Calculated properties

Q: What does PET-OMat-S (machine-learned potential) give for GdYSb₂ in R3̄m, no. 166?
A: The heat of formation is -1.17 eV/atom.

Task: estimate the GGA-PBEsol result for Au6Ge5 in C2/m.
Answer: heat of formation 0.04 eV/atom

Task: estimate the r²SCAN result for TaNb₅Mo₆ in Immm, no. 71.
Answer: heat of formation -0.15 eV/atom

Q: What does r²SCAN give for LaLuTa₂N₄O₂ in Fmm2, no. 42?
A: The heat of formation is -2.16 eV/atom.

Task: estimate the HSE result for Ta₆V₂Pd in Immm, no. 71.
Answer: heat of formation -0.12 eV/atom

Task: estimate the r²SCAN result for Nb₂Rh₃ in I4/mmm, no. 139 (remark: doubtful: it includes the strain energy of another functional's geometry).
Answer: heat of formation -0.42 eV/atom

Q: What does AM05 give for TiAuNiGa in F4̄3m, no. 216?
A: The heat of formation is -0.39 eV/atom.

Q: What does GGA-PBEsol give for InAlZnO₄ in R3m, no. 160?
A: The heat of formation is -2.13 eV/atom.

Task: estimate the LDA result for In₂SnI₆ in R3, no. 146 (remark: doubtful: it includes the strain energy of another functional's geometry).
Answer: heat of formation -0.75 eV/atom

Q: What does r²SCAN give for ZnRhF₆ in R3̄, no. 148 (remark: doubtful: it includes the strain energy of another functional's geometry)?
A: The heat of formation is -2.05 eV/atom.

Task: estimate the HSE result for Mg₃InTe₄ in Cmmm, no. 65 (remark: doubtful: it includes the strain energy of another functional's geometry).
Answer: heat of formation -0.78 eV/atom

Q: What does HSE give for LiTiIrSn in F4̄3m, no. 216?
A: The heat of formation is -0.85 eV/atom.

Q: What does MACE-MPA-0 (machine-learned potential) give for ZrAg₅ in P4/mmm, no. 123?
A: The heat of formation is -0.01 eV/atom.

Q: What does AM05 give for CdIrLi2 in I4/mmm?
A: The heat of formation is 0.00 eV/atom.

Task: estimate the SevenNet-0 (machine-learned potential) result for PdTa₂O₆ in P4₂/mnm, no. 136.
Answer: heat of formation -2.24 eV/atom

Q: What does BLYP give for Co2Pt3Ni2 in I4mm (remark: doubtful: it includes the strain energy of another functional's geometry)?
A: The heat of formation is 0.04 eV/atom.

Task: estimate the PBEsol+D3(BJ) result for NaLaSn₂O₆ in P4/mmm, no. 123 (remark: doubtful: it includes the strain energy of another functional's geometry).
Answer: heat of formation -2.25 eV/atom

Q: What does PET-OMat-S (machine-learned potential) give for ScNi₂Zn in P4/mmm, no. 123?
A: The heat of formation is -0.39 eV/atom.

Task: estimate the HSE result for dithallium pentasulfide in C2/m, no. 12 (remark: doubtful: it includes the strain energy of another functional's geometry).
Answer: heat of formation -0.01 eV/atom

Q: What does LDA give for Y3GaO in Pm-3m?
A: The heat of formation is -1.68 eV/atom.

Task: estimate the r²SCAN+SOC result for Ba₂PdHg₃Ga₄ in P4̄m2, no. 115.
Answer: heat of formation -0.51 eV/atom

Q: What does r²SCAN give for BaPbHgO2Cl2 in Cm?
A: The heat of formation is -1.77 eV/atom.

Q: What does PET-OMat-S (machine-learned potential) give for HfCr₂N in Immm, no. 71?
A: The heat of formation is -0.39 eV/atom.

Task: estimate the LDA result for Nb2ZrSeTe5 in P3m1 (remark: doubtful: it includes the strain energy of another functional's geometry).
Answer: heat of formation -0.62 eV/atom